Computed values

Task: estimate the r2SCAN+U result for Sr3Co2O4Cl2 in I4/mmm (remark: without LO-TO splitting).
Answer: top zone-centre optical mode 509 cm^-1